First-principles data

We ran r²SCAN on the (001) surface of CsAgCl2 (Cmcm) (5.5 Å film) and found that its mean nearest-neighbour distance is 2.780 Å, its slab thickness between the outermost nuclei is 3.140 Å and its minimum interatomic distance is 2.514 Å.
We ran HSE06 on a (110)-oriented surface of gallium indium arsenide (GaInAs2) (Pmc21, No. 26) (3.6 Å thin film) and found that its mean nearest-neighbour distance is 2.460 Å, its slab thickness between the outermost nuclei is 1.983 Å and its minimum interatomic distance is 2.418 Å.
When a (100)-oriented surface of Nb5Bi intermetallic (Cmmm, No. 65) (6.9 Å thin film) is calculated with r²SCAN, the mean nearest-neighbour distance is 2.849 Å, the slab thickness between the outermost nuclei is 4.887 Å and the minimum interatomic distance is 2.805 Å.
We ran r²SCAN on a (001)-oriented surface of niobium germanide (NbGe) (P213, No. 198) (10.2 Å thin film) and found that its mean nearest-neighbour distance is 2.646 Å, its slab thickness between the outermost nuclei is 8.572 Å and its minimum interatomic distance is 2.624 Å.
We ran r²SCAN on the (11-20) surface of Sc4C2SbTe (P-6m2) (6.9 Å film) and found that its mean nearest-neighbour distance is 2.340 Å, its slab thickness between the outermost nuclei is 6.928 Å and its minimum interatomic distance is 2.124 Å.
We ran rVV10 on a two-dimensional (2D) nanosheet of tantalum chromium selenide (Ta2CrSe6) (C2/m, No. 12) (2 ML) and found that its mean nearest-neighbour distance is 2.555 Å, its thickness t measured between outermost atomic centres is 9.600 Å and its average layer spacing d_avg is 6.372 Å.
When the (100) surface of CaMgGa2Al (I-4m2) (8.5 Å film) is calculated with r²SCAN, the mean nearest-neighbour distance is 2.690 Å, the slab thickness between the outermost nuclei is 7.013 Å and the minimum interatomic distance is 2.453 Å.
We ran PBEsol on a slab model of the (100) surface of BeTl2SiTe4 (~8 Å thick, indexed on the ordered crystal's axes, outermost Te replaced by Se) and found that its mean nearest-neighbour distance is 2.583 Å, its thickness t measured between outermost atomic centres is 6.389 Å and its dNN between a substituted site and the rest of the film is 2.252 Å.
When the (001) surface of Au8AgIn2 (Immm) (17.7 Å film) is calculated with r²SCAN, the mean nearest-neighbour distance is 2.818 Å, the slab thickness between the outermost nuclei is 15.98 Å and the minimum interatomic distance is 2.779 Å.
We ran PBEsol on a slab model of the (001) surface of Ir2In5 intermetallic (roughly 11 Å in thickness, outermost In sites occupied by Zn) and found that its mean nearest-neighbour distance is 2.620 Å, its thickness t measured between outermost atomic centres is 10.22 Å and its dNN between a substituted site and the rest of the film is 2.642 Å.
When a (100)-oriented surface of cesium ytterbium chloride (Cs2YbCl4) (I4/mmm, No. 139) (10.6 Å thin film) is calculated with HSE06, the mean nearest-neighbour distance is 2.935 Å, the slab thickness between the outermost nuclei is 8.618 Å and the minimum interatomic distance is 2.687 Å.
When the (11-20) surface of CsMnBiCl6 (P312) (10.2 Å film) is calculated with HSE06, the mean nearest-neighbour distance is 2.602 Å, the slab thickness between the outermost nuclei is 10.15 Å and the minimum interatomic distance is 2.301 Å.
When a (100)-oriented surface of Ca2MgPt2 intermetallic (Immm, No. 71) (6.4 Å thin film) is calculated with r²SCAN, the mean nearest-neighbour distance is 2.722 Å, the slab thickness between the outermost nuclei is 4.387 Å and the minimum interatomic distance is 2.559 Å.
We ran r²SCAN on a (001)-oriented surface of zirconium oxide (Zr2O) (P42/mnm, No. 136) (6.5 Å thin film) and found that its mean nearest-neighbour distance is 2.137 Å, its slab thickness between the outermost nuclei is 4.921 Å and its minimum interatomic distance is 2.054 Å.
When a (10-10)-oriented surface of tantalum tungsten germanide (TaWGe) (P-62m, No. 189) (6.1 Å thin film) is calculated with r²SCAN, the mean nearest-neighbour distance is 2.586 Å, the slab thickness between the outermost nuclei is 4.372 Å and the minimum interatomic distance is 2.456 Å.
We ran r²SCAN on Cu2CdSiS2Se2(110) (Fmm2, No. 42) (13.9 Å thin film) and found that its mean nearest-neighbour distance is 2.268 Å, its slab thickness between the outermost nuclei is 13.73 Å and its minimum interatomic distance is 2.044 Å.
We ran r²SCAN on D019 Co3Pt(0001) (4.1 Å thin film) and found that its mean nearest-neighbour distance is 2.426 Å, its slab thickness between the outermost nuclei is 2.210 Å and its minimum interatomic distance is 2.384 Å.
When a (110) film of RuNi2Cu2Al5 (about 8 Å thick (on the ordered crystal's own axes), with Pt for the outermost Al) is calculated with PBEsol, the mean nearest-neighbour distance is 2.466 Å, the thickness t measured between outermost atomic centres is 6.887 Å and the dNN between a substituted site and the rest of the film is 2.495 Å.
We ran r2SCAN+D3(BJ) on a two-dimensional (2D) nanosheet of ZrSeTe (P63mc, No. 186) (2 ML) and found that its mean nearest-neighbour distance is 2.761 Å, its thickness t measured between outermost atomic centres is 9.941 Å and its average layer spacing d_avg is 6.622 Å.
When a (010)-oriented surface of TiCo3Al2 intermetallic (Cmmm, No. 65) (12.2 Å thin film) is calculated with r²SCAN, the mean nearest-neighbour distance is 2.454 Å, the slab thickness between the outermost nuclei is 10.39 Å and the minimum interatomic distance is 2.412 Å.
We ran PBEsol on a (110)-oriented surface of VRuCoGa intermetallic (P4mm, No. 99) (8.4 Å thin film) and found that its mean nearest-neighbour distance is 2.404 Å, its slab thickness between the outermost nuclei is 6.812 Å and its minimum interatomic distance is 2.297 Å.
We ran HSE06 on a (110)-oriented surface of strontium calcium germanide (SrCa3Ge2) (Pmc21, No. 26) (8.5 Å thin film) and found that its mean nearest-neighbour distance is 3.020 Å, its slab thickness between the outermost nuclei is 7.493 Å and its minimum interatomic distance is 2.951 Å.
We ran HSE06 on a (10-11)-oriented surface of strontium oxide (SrO) (P63/mmc, No. 194) (9.0 Å thin film) and found that its mean nearest-neighbour distance is 2.362 Å, its slab thickness between the outermost nuclei is 7.608 Å and its minimum interatomic distance is 2.278 Å.
We ran r2SCAN+rVV10 on a two-dimensional (2D) nanosheet of cobalt bromide (CoBr2) (P-3m1, No. 164) (1-layer-thick film) and found that its mean nearest-neighbour distance is 2.579 Å, its thickness t measured between outermost atomic centres is 2.857 Å and its lattice parameter a is 3.719 Å.